Calculated properties

According to PBE, AgPt (P4/mmm, tetragonal) (remark: doubtful: the cell and its end members may not have kept one structure) has an enthalpy of mixing ΔH_mix with respect to pure Fm-3m silver and Fm-3m platinum of 52.17 meV/atom.